Calculated properties

- Fe2MoSi (P4/mmm): r2SCAN imaginary part of the dielectric constant due to interband transitions at 0.5 eV 31, imaginary part of the dielectric constant due to interband transitions at 0.75 eV 37, imaginary part of the dielectric constant due to interband transitions at 1 eV 47, imaginary part of the dielectric constant due to interband transitions at 1.25 eV 41, imaginary part of the dielectric constant due to interband transitions at 1.5 eV 37, imaginary part of the dielectric constant due to interband transitions at 2 eV 29
- MgZr3NiIr2Al2 (Amm2): r2SCAN imaginary part of the dielectric constant due to interband transitions at 3 eV 15, imaginary part of the dielectric constant due to interband transitions at 5 eV 8.5
- monoclinic Y<sub>2</sub>CoGe<sub>3</sub> (Cm): r2SCAN imaginary part of the dielectric constant due to interband transitions at 0.5 eV 54, imaginary part of the dielectric constant due to interband transitions at 0.75 eV 45, imaginary part of the dielectric constant due to interband transitions at 1 eV 35, imaginary part of the dielectric constant due to interband transitions at 1.25 eV 26, imaginary part of the dielectric constant due to interband transitions at 1.5 eV 29, imaginary part of the dielectric constant due to interband transitions at 2 eV 21
- cubic Mo<sub>6</sub>GeSi (Pm-3): r2SCAN imaginary part of the dielectric constant due to interband transitions at 3 eV 24, imaginary part of the dielectric constant due to interband transitions at 5 eV 11
- tetragonal Ti<sub>2</sub>MnPtC (P4/mmm): r2SCAN imaginary part of the dielectric constant due to interband transitions at 3 eV 19, imaginary part of the dielectric constant due to interband transitions at 5 eV 12
- BaYPd10 (Pmmm): r2SCAN imaginary part of the dielectric constant due to interband transitions at 0.5 eV 61, imaginary part of the dielectric constant due to interband transitions at 0.75 eV 40, imaginary part of the dielectric constant due to interband transitions at 1 eV 37, imaginary part of the dielectric constant due to interband transitions at 1.25 eV 36, imaginary part of the dielectric constant due to interband transitions at 1.5 eV 26, imaginary part of the dielectric constant due to interband transitions at 2 eV 19
- tetragonal Ag<sub>5</sub>Zn<sub>2</sub>Sn (I4/mmm): r2SCAN imaginary part of the dielectric constant due to interband transitions at 3 eV 7.9, imaginary part of the dielectric constant due to interband transitions at 5 eV 3.5
- orthorhombic FePt<sub>2</sub>Cu (Pmmm): r2SCAN imaginary part of the dielectric constant due to interband transitions at 0.5 eV 17, imaginary part of the dielectric constant due to interband transitions at 0.75 eV 18, imaginary part of the dielectric constant due to interband transitions at 1 eV 22, imaginary part of the dielectric constant due to interband transitions at 1.25 eV 28, imaginary part of the dielectric constant due to interband transitions at 1.5 eV 30, imaginary part of the dielectric constant due to interband transitions at 2 eV 28
- La8Ge3SbTe4 (R-3m): r2SCAN+rVV10 imaginary part of the dielectric constant due to interband transitions at 3 eV 8.7, imaginary part of the dielectric constant due to interband transitions at 5 eV 9.6
- rhombohedral TaV<sub>2</sub>W<sub>2</sub> (R-3m): r2SCAN imaginary part of the dielectric constant due to interband transitions at 0.5 eV 105, imaginary part of the dielectric constant due to interband transitions at 0.75 eV 84, imaginary part of the dielectric constant due to interband transitions at 1 eV 40, imaginary part of the dielectric constant due to interband transitions at 1.25 eV 29, imaginary part of the dielectric constant due to interband transitions at 1.5 eV 29, imaginary part of the dielectric constant due to interband transitions at 2 eV 26
- monoclinic YZrPt<sub>2</sub> (P2<sub>1</sub>/m): r2SCAN imaginary part of the dielectric constant due to interband transitions at 3 eV 15, imaginary part of the dielectric constant due to interband transitions at 5 eV 9.6
- orthorhombic Y<sub>4</sub>N<sub>3</sub>F (Cmmm): r2SCAN imaginary part of the dielectric constant due to interband transitions at 0.5 eV 13, imaginary part of the dielectric constant due to interband transitions at 0.75 eV 8.1, imaginary part of the dielectric constant due to interband transitions at 1 eV 12, imaginary part of the dielectric constant due to interband transitions at 1.25 eV 10, imaginary part of the dielectric constant due to interband transitions at 1.5 eV 7.2, imaginary part of the dielectric constant due to interband transitions at 2 eV 2.4
- rhombohedral LaMgCu<sub>4</sub>Al<sub>2</sub> (R-3m): r2SCAN imaginary part of the dielectric constant due to interband transitions at 3 eV 14, imaginary part of the dielectric constant due to interband transitions at 5 eV 5.4
- tetragonal SrPtAuIn<sub>2</sub> (P4/nmm): r2SCAN imaginary part of the dielectric constant due to interband transitions at 3 eV 5.7, imaginary part of the dielectric constant due to interband transitions at 5 eV 5.1
- Sc3C2Sb (P63/mmc): r2SCAN imaginary part of the dielectric constant due to interband transitions at 3 eV 9.9, imaginary part of the dielectric constant due to interband transitions at 5 eV 7.9
- tetragonal NiCu<sub>2</sub>Al<sub>3</sub> (P4/mmm): r2SCAN imaginary part of the dielectric constant due to interband transitions at 3 eV 13, imaginary part of the dielectric constant due to interband transitions at 5 eV 8.6
- La4Ni3Ru (Pmm2): r2SCAN imaginary part of the dielectric constant due to interband transitions at 3 eV 15, imaginary part of the dielectric constant due to interband transitions at 5 eV 6.3
- orthorhombic PdPt<sub>2</sub>Bi (Imma): r2SCAN imaginary part of the dielectric constant due to interband transitions at 3 eV 18, imaginary part of the dielectric constant due to interband transitions at 5 eV 8.0
- orthorhombic CaPt<sub>5</sub>Ga<sub>2</sub> (Immm): r2SCAN imaginary part of the dielectric constant due to interband transitions at 3 eV 13, imaginary part of the dielectric constant due to interband transitions at 5 eV 5.2
- monoclinic Ba<sub>2</sub>ZnSi (P2<sub>1</sub>/m): r2SCAN imaginary part of the dielectric constant due to interband transitions at 0.5 eV 24, imaginary part of the dielectric constant due to interband transitions at 0.75 eV 16, imaginary part of the dielectric constant due to interband transitions at 1 eV 12, imaginary part of the dielectric constant due to interband transitions at 1.25 eV 17, imaginary part of the dielectric constant due to interband transitions at 1.5 eV 15, imaginary part of the dielectric constant due to interband transitions at 2 eV 11
- RbKHg2As2 (P-3m1): r2SCAN+rVV10 imaginary part of the dielectric constant due to interband transitions at 3 eV 13, imaginary part of the dielectric constant due to interband transitions at 5 eV 3.9
- orthorhombic MgCu<sub>2</sub>Al<sub>5</sub> (Immm): r2SCAN imaginary part of the dielectric constant due to interband transitions at 3 eV 13, imaginary part of the dielectric constant due to interband transitions at 5 eV 4.0
- tetragonal La<sub>5</sub>InTe<sub>4</sub> (I4/m): r2SCAN+rVV10 imaginary part of the dielectric constant due to interband transitions at 3 eV 4.1, imaginary part of the dielectric constant due to interband transitions at 5 eV 7.5
- monoclinic PdZn<sub>11</sub>In (C2/m): r2SCAN imaginary part of the dielectric constant due to interband transitions at 0.5 eV 143, imaginary part of the dielectric constant due to interband transitions at 0.75 eV 94, imaginary part of the dielectric constant due to interband transitions at 1 eV 64, imaginary part of the dielectric constant due to interband transitions at 1.25 eV 51, imaginary part of the dielectric constant due to interband transitions at 1.5 eV 37, imaginary part of the dielectric constant due to interband transitions at 2 eV 27